Simulation summary

Compound, Space group, Case, Method, Result
BaNi₂Si, "P6₃/mmc, no. 194", -, DFT (r2SCAN), lowest q = 0 optical phonon frequency ν_opt (minus sign if imaginary) 36.23 cm^-1
Cu₂SiSe₃, "P2₁/c, no. 14", "biaxial ε_∥ = +1.5%, (001) plane", DFT (r2SCAN), reciprocal of the direction-averaged inverse hole effective mass 1.285 m0